DFT results

## CuInAl$_{3}$GaO$_{8}$ (R3m, #160), -1.5% biaxial (0001) strain at constant perpendicular cell length
PET-MAD-S 1.6 (machine-learned potential) results
remark: without LO-TO splitting
top optical phonon: 796 cm-1

## YNi$_{2}$Si$_{2}$ (I4/mmm, #139), biaxially strained by +1% in the (110) plane
r²SCAN results
remark: without LO-TO splitting
top optical phonon: 369 cm-1

## Ga$_{5}$P$_{3}$Sb$_{2}$ (R3m, #160)
PET-OMAD-S (machine-learned potential) results
remark: without LO-TO splitting
top optical phonon: 351 cm-1

## In$_{3}$P$_{2}$As (Pmn2$_{1}$, #31)
PET-OMAD-S (machine-learned potential) results
remark: without LO-TO splitting
top optical phonon: 330 cm-1

## PdSn$_{2}$ (Pnnm, #58)
GGA-PBEsol results
remark: without LO-TO splitting
top optical phonon: 195 cm-1

## SrZnP (C2/m, #12)
r²SCAN results
remark: without LO-TO splitting
top optical phonon: 260 cm-1

## Hf$_{5}$Cd (P4/mmm, #123), +2% strain along the [100] axis, no transverse cell relaxation
r²SCAN results
remark: without LO-TO splitting
top optical phonon: 138 cm-1

## Na$_{6}$OTe$_{2}$ (P$\bar{3}$m1, #164)
GGA-PBEsol results
remark: without LO-TO splitting
top optical phonon: 363 cm-1

## Si$_{3}$CGe$_{2}$ (I$\bar{4}$m2, #119), -2.4% uniaxial strain parallel to [110]
GGA-PBEsol results
remark: without LO-TO splitting
top optical phonon: 579 cm-1

## KSnH (Ama2, #40)
GGA-PBEsol results
remark: without LO-TO splitting
top optical phonon: 1465 cm-1

## Cu$_{3}$AsS$_{4}$ (P$\bar{4}$3m, #215)
PET-OMAD-S (machine-learned potential) results
remark: without LO-TO splitting
top optical phonon: 317 cm-1

## gurimite (Ba$_{3}$V$_{2}$O$_{8}$), -0.75% uniaxial strain parallel to [1$\bar{1}$00]
GGA-PBEsol results
remark: without LO-TO splitting
top optical phonon: 861 cm-1